First-principles data

Si2Ge3 (R-3m) was studied in hybrid DFT (HSE06) (remark: doubtful: it includes the strain energy of another functional's geometry), where its enthalpy of formation equals 0.01 eV atom⁻¹. Al5P2SbAs2 (C2) was studied in r2SCAN+D4 (remark: doubtful: it includes the strain energy of another functional's geometry), where its enthalpy of formation equals -0.56 eV atom⁻¹.